{"formula": "ordered MgSe0.125Te0.875", "sg": "Pmm2", "xc": "optPBE-vdW", "V/N [Å^3/atom]": 33}
{"formula": "BaGdO3", "sg": "R-3c", "xc": "PBEsol", "V/N [Å^3/atom]": 16}
{"formula": "MgZrPdCu", "sg": "F-43m", "xc": "r²SCAN", "V/N [Å^3/atom]": 17}
{"formula": "Mn2Co2SiGe", "sg": "Pmn2_1", "xc": "r²SCAN", "V/N [Å^3/atom]": 13}